DFT results

At the r²SCAN level, rhombohedral Mg₃La₂Zn₃ (space group R3m, No. 160) shows a cell parameter a of 5.068 angstrom and a cell parameter along the c axis of 24.81 angstrom.
At the PBEsol level, a Mn dopant on a Nb site (site 2 of 2) in rhombohedral Al₄Nb₃C₆ (space group R3̄m, No. 166) (1 in 12) shows a DOS near EF (about ±0.4 eV) of 0.262 states/eV per atom, a spin polarisation of the electronic states near the Fermi level of 2.09 %, a net spin magnetic moment per cell of 2.599 μB and a largest on-site spin moment of 2.480 μB.